| crystal | system | theory | energy per atom referenced to the Pm-3m structure [meV per atom] |
|---|---|---|---|
| tetragonal perovskite TiPbO3 | - | GGA-PBEsol | -14.00 |
| cubic HfPbO3 | started as Pmmm | LDA | 0.00 |